Computed values

According to r2SCAN, a sheet of CdAs2SnS6 has an E_vac − E_VBM of 5.85 eV. At the MACE-MPA-0 (machine-learned potential) level, barium germanate (space group P63mc, #186) shows a Voigt–Reuss–Hill shear modulus of 26.70 GPa, an isotropic Young's modulus in the Voigt–Reuss–Hill (VRH) scheme of 67.95 GPa, a relative energy vs. the P63/mmc polymorph of -7.28 meV/atom and a Poisson's ratio from the Hill-averaged bulk and shear moduli of 0.273. At the RPBE level, C3Si (space group P-4m2, #115) (remark: without LO-TO splitting) shows a highest-frequency Γ mode without LO–TO splitting of 1027 cm-1. According to r2SCAN, CuFeV4O12 (space group C2) has a calculated k-mesh bandgap (can be wider than the actual bandgap, values under 0.1 eV given as 0) of 0.00 eV. At the PBEsol level, BaPbZr2O6 (space group Pm) shows a theoretical density of 7.070 g/cm3, an average nearest-neighbor distance of 2.162 Å, an a-axis lattice constant of 4.180 Å, a lattice parameter b of 5.903 Å, a lattice parameter c of 5.929 Å and a cell angle beta (conventional cell) of 90.46 deg. According to PBEsol, ordered AlAs0.5Sb0.5 (space group R3m, #160) (under biaxial strain of +0.5% in the (0001) plane) has an a-axis lattice constant of 4.209 Å, a lattice parameter c of 20.52 Å, a theoretical density of 3.966 g/cm3, an average nearest-neighbor distance of 2.523 Å, a minimum first-shell coordination distance d_min of Al of 2.466 Å and a d_max from Al to its first coordination shell of 2.663 Å. According to PBEsol, TaSb2VO10 (space group Amm2, #38) (under biaxial strain of +1.5% in the (010) plane) has a mean atomic volume of 16.3 Å³ per atom. At the r2SCAN level, VMoGe2Si2 (space group F222, #22) (keeping the TiMoGe2Si2 lattice) shows a density of electronic states g(E) within roughly 0.2 eV on either side of the Fermi level of 0.553 states/eV per atom. According to optB86b-vdW+U, TiGe3O8 (space group C2/m) has a calculated energy gap of 2.03 eV. According to LDA (VWN), FeCo2PtNi4 (space group P-4m2) has a magnetic moment per atom of 1.09 μB/atom. At the PBE+U level, the barium chromium fluoride BaCrF5 (space group P212121, #19) shows a magnetic moment per atom of 0.43 μB/atom. At the HSE03 level, LaSi2TaO8 (space group I-4m2, #119) (at p = 5 GPa) shows a calculated smallest direct gap of 4.630 eV. According to PBE+D3(BJ), ordered Mg0.5Zn0.5S0.5Se0.5 (space group P4/mmm, #123) has a calculated energy gap of 0.00 eV. According to PET-OMat-S (machine-learned potential), a two-dimensional structure of ordered Zr0.5Ti0.5Se2 (strained -0.8% along both in-plane axes) has a lowest optical phonon frequency at Γ (imaginary shown as negative) of -73.59 cm-1. At the PET-OMat-S+D3(BJ) (machine-learned potential) level, tetradymite-type Sb2SeTe2 (space group R-3m, #166) (under biaxial strain of -0.8% in the (0001) plane) shows an E_strained − E_unstrained of 0.748 meV/atom and an average in-plane stress (tensile positive) of -0.525 GPa. At the PBEsol level, Al3PAs2 (space group Imm2, #44) shows an a-axis lattice constant of 3.968 Å, a lattice parameter b of 11.90 Å, a lattice parameter c of 5.608 Å, a theoretical density of 3.284 g/cm3, an average nearest-neighbor distance of 2.401 Å and a minimum first-shell coordination distance d_min of P of 2.373 Å. At the PBEsol level, the Ru-Co-Ni compound RuCo8Ni (space group P3m1, #156) shows a density of electronic states g(E) within roughly 0.2 eV on either side of the Fermi level of 0.968 states/eV per atom, a spin polarisation near the Fermi level of -45.95 % and a largest atomic spin magnetic moment of 1.661 μB. At the MACE-MPA-0 (machine-learned potential) level, ordered Mg0.5Zn0.5PbSb2 (space group I-4, #82) shows a K_0 of 41 GPa. According to PBE+D3(BJ), AlB3N4 (space group Imm2, #44) has a mean atomic volume of 10.3 Å³ per atom. At the MACE-MPA-0 (machine-learned potential) level, BaSrGe2O6 (space group P4/mmm) shows a mean atomic volume of 12.0 Å³ per atom. According to PBE, Zr6CN3 (space group R3) (-3% biaxial strain in the (0001) plane) has a mean atomic volume of 14.2 Å³ per atom. At the EAM (force field) level, dhcp aluminum (under biaxial strain of +2% in the (0001) plane) shows a lowest optical phonon frequency at Γ (imaginary shown as negative) of 65.29 cm-1. At the PBEsol level, orthorhombic ditungsten carbide (+2.4% [001] uniaxial strain) shows a density of electronic states g(E) within roughly 0.4 eV on either side of the Fermi level of 0.472 states/eV per atom, an E_strained − E_unstrained of 8.847 meV/atom and a σ (uniaxial, tension positive) of 9.752 GPa. At the PBEsol level, α-quartz silica (under biaxial strain of -2.4% in the (0001) plane) shows an E_strained − E_unstrained of 4.667 meV/atom and an average in-plane stress (tensile positive) of -2.067 GPa. At the MACE-MPA-0 (machine-learned potential) level, hafnium germanate (space group P4/nbm, #125) shows an E_f of -2.73 eV per atom. As measured, C (Fd-3m) has a static permittivity of 5.5 (diamond, undoped). According to PBEsol, C (space group Fd-3m) has a low-frequency dielectric constant of 5.8. At the PET-OMAD-S (machine-learned potential) level, VSi5C6 (space group P-4m2) (+1.5% uniaxial strain along [001]) shows an E_strained − E_unstrained of 2.016 meV/atom and a σ (uniaxial, tension positive) of 4.103 GPa. According to MACE-MPA-0 (machine-learned potential), B3AlP4 (space group Cm, #8) has a mean atomic volume of 13.4 Å³ per atom. According to HSE06@PBE, ordered Mg0.5Hg0.5Br2 (space group P-4m2, #115) (keeping the MgHgCl4 lattice) has a calculated energy gap of 2.94 eV. According to PBEsol, Pb2BiTaO6 (space group Amm2) has a mean atomic volume of 16.6 Å³ per atom. At the LDA level, ordered ZnSe0.5Te0.5 (space group P3m1, #156) (remark: doubtful: it includes the strain energy of another functional's geometry) shows an E_f of -0.46 eV per atom. At the PET-OMat-S (machine-learned potential) level, the La-Hg compound LaHg2 (space group P6/mmm, #191) ((0001) plane strained biaxially by -3%, remaining dimensions unchanged) (remark: without LO-TO splitting) shows a highest-frequency Γ mode without LO–TO splitting of 130 cm-1.